When a Ga atom (bonded to 4 O; 2.72 Å from the defect) at interstitial H (charge -1; as H on metal; nearest metals Ga at 1.8 Å, Zn at 1.8 Å, Zn at 2.0 Å, Ga at 2.7 Å and In at 3.5 Å) in amorphous InGaZnO4 cooled from the melt at 270 K/ps is calculated with HSE06 on r2SCAN geometries (remark: such values missed their lab check; a learned potential made the glass; usually not the lowest form at this charge), the ⁷¹Ga C_Q is 23.5 MHz.